DFT results

## MoTa₃W (space group C2/m)
HSE06 hybrid DFT results
remark: doubtful: it includes the strain energy of another functional's geometry
heat of formation: -0.15 eV per atom

## Sb2STe2 (space group P2/m)
rev-vdW-DF2 results
heat of formation: -0.17 eV per atom

## Mo₂Pt₁₂W (space group I4/m)
PET-MAD-S 1.6 (machine-learned potential) results
heat of formation: -0.28 eV per atom

## Co₄PdSc₅ (space group P4/mmm)
MACE-MPA-0 (machine-learned potential) results
heat of formation: -0.47 eV per atom

## NaCaNi4In4 (space group P-1)
HSE06 hybrid DFT results
heat of formation: -0.13 eV per atom

## AlC₂Mn₄Sn (space group P-6m2)
SevenNet-0 (machine-learned potential) results
remark: not the ground state
heat of formation: -0.12 eV per atom

## CaInPt₂ (space group P6₃/mmc)
SevenNet-0 (machine-learned potential) results
heat of formation: -0.74 eV per atom

## Al₁₆Rh₇Ti₆ (space group Fm-3m)
rev-vdW-DF2 results
remark: doubtful: it includes the strain energy of another functional's geometry
heat of formation: -0.72 eV per atom

## Ca₂MgSr₂ (space group I4/mmm)
DFT (PBEsol) results
heat of formation: -0.01 eV per atom

## FePTa (space group Pnma)
r2SCAN meta-GGA results
heat of formation: -0.72 eV per atom

## Ge₂SeTe (space group R3m)
vdW-DF3-opt2 results
remark: doubtful: it includes the strain energy of another functional's geometry
heat of formation: -0.18 eV per atom

## SiTaV (space group P-62m)
r2SCAN meta-GGA results
heat of formation: -0.62 eV per atom

## Sc3VRu4 (space group P4/mmm)
DFT (PBEsol) results
heat of formation: -0.47 eV per atom

## Se₆Sn₂Zr (space group P-31m), two-dimensional (2D) nanosheet, 1L nanosheet
r2SCAN+D3(BJ) results
heat of formation: -0.67 eV per atom

## Mn₃Sc₂Zn₄ (space group Fmmm)
HSE06 hybrid DFT results
heat of formation: 0.43 eV per atom

## Cu₃In (space group I4/mmm)
r2SCAN+SOC results
remark: doubtful: it includes the strain energy of another functional's geometry
heat of formation: 0.01 eV per atom

## BaCoGa₆ (space group P4/mmm)
DFT (PBEsol) results
heat of formation: -0.35 eV per atom

## Mo₃S₄Se₄Ta (space group Pm), two-dimensional (2D) nanosheet, 1L nanosheet
DFT-LDA results
remark: doubtful: it includes the strain energy of another functional's geometry
heat of formation: -0.88 eV per atom

## BaSrW2O8 (space group I-4m2)
r2SCAN meta-GGA results
heat of formation: -2.83 eV per atom

## MoNi₈W (space group P2/m)
PET-OMat-S (machine-learned potential) results
heat of formation: 0.13 eV per atom

## BaRhB (space group P4/nmm)
DFT-LDA results
remark: doubtful: it includes the strain energy of another functional's geometry
heat of formation: -0.37 eV per atom

## RuRh2Co (space group R-3m)
MACE-MPA-0 (machine-learned potential) results
heat of formation: 0.09 eV per atom

## AtCl3 (space group Cmc21)
PET-MAD-S 1.6+D3(BJ) (machine-learned potential) results
heat of formation: -0.46 eV per atom

## As₄BiPY₆ (space group C2/m)
HSE06 hybrid DFT results
remark: doubtful: it includes the strain energy of another functional's geometry
heat of formation: -1.68 eV per atom

## As₃In₅NSb (space group R3m)
HSE06 hybrid DFT results
remark: doubtful: it includes the strain energy of another functional's geometry
heat of formation: -0.07 eV per atom

## GeTi₅ (space group Cmmm)
r2SCAN+SOC results
heat of formation: -0.28 eV per atom

## Rh₃Ru (space group I4/mmm)
r2SCAN-L results
heat of formation: 0.03 eV per atom

## Co₂Y₃ (space group P-3m1)
PET-OMat-S (machine-learned potential) results
heat of formation: -0.09 eV per atom

## Sr2SnPbH12 (space group R-3)
r2SCAN meta-GGA results
heat of formation: 0.05 eV per atom

## Sc4In4Te7Se (space group R3m)
r2SCAN meta-GGA results
heat of formation: -1.03 eV per atom

## Li2ZnGeO4 (space group Pmn21)
r2SCAN meta-GGA results
heat of formation: -2.04 eV per atom

## Bi₃Cd₂SbSn₂ (space group C2)
r2SCAN meta-GGA results
heat of formation: 0.01 eV per atom